Computed values

Sc-doped, O-deficient tetragonal HfO2 (P42/nmc) with Sc on 6.25% of cation sites and compensating vacancies on 1.56% of O sites, zero stress, one Hf30Sc2O63 special quasirandom structure (SQS) by DFT (PBEsol) (remark: the same calculation in r2SCAN+rVV10 missed its lab check; functionals disagree widely) → ⟨ε^S⟩, static relative permittivity 74.7, lowest principal static dielectric constant at constant strain 19.4, intermediate principal static κ at fixed strain 96.3, largest principal static εr at constant strain 108.6